Simulation summary

With DFT-PBE, we obtain for BaZrSb6 in C2/m (-2.4% biaxial strain in the (001) plane) an average volume per atom of 31.7 Å³ per atom.